When the complex formed by Sr substituting for Hf and Ta substituting for Hf in hafnium(IV) oxide (HfO₂) in Pca2₁ (charge -2, spin 1/2, about C1 symmetry, nucleus: O with 3 Hf at 2.12 to 2.28 Å and 1 Ta at 2.15 Å, 2.15 Å from the atom with the most spin) is calculated with HSE06 hybrid DFT (remark: the electron may be partly the host's own), the ¹⁷O Fermi contact term is 1.55 MHz, the anisotropic ¹⁷O hyperfine coupling constant b (A∥ = a + 2b) is -3.39 MHz, the electric quadrupole interaction constant eQV_zz/h of O-17 is -1.11 MHz, the quadrupolar asymmetry parameter ηQ is 0.78, the local spin population from Voronoi analysis is 0.039 electrons and the net p-electron spin within the atom's projector augmented-wave sphere is 0.006 electrons.
We ran PBEsol on HSE06 geometries on Cl on O's site next to interstitial O in alpha-Al2O3 in R-3c (charge 0, spin 1/2, about C1 symmetry, nucleus: O with 3 Al at 1.84 to 1.95 Å and 1 O at 1.86 Å, part of the defect and with the most spin) (remark: this charge is never the stable one) and found that its ¹⁷O Fermi contact term is -47.5 MHz, its anisotropic ¹⁷O hyperfine coupling constant b (A∥ = a + 2b) is -78.6 MHz, its electric quadrupole interaction constant eQV_zz/h of O-17 is -5.36 MHz and its local spin population from Voronoi analysis is 0.454 electrons.
We ran DD-PBE0 on HSE06 geometries on the complex formed by Sr substituting for Zr and an O vacancy in monoclinic zirconium(IV) oxide (charge +1, spin 1/2, on the O site with 3 Zr at a mean 2.09 Å, about C1 symmetry, nucleus: O with 3 Zr at 2.04 to 2.11 Å, 2.7 Å from the atom with the most spin) (remark: this charge is never the stable one) and found that its ¹⁷O Fermi contact term is -3.93 MHz, its anisotropic ¹⁷O hyperfine coupling constant b (A∥ = a + 2b) is -3.84 MHz, its electric quadrupole interaction constant eQV_zz/h of O-17 is -0.76 MHz and its local spin population from Voronoi analysis is 0.020 electrons.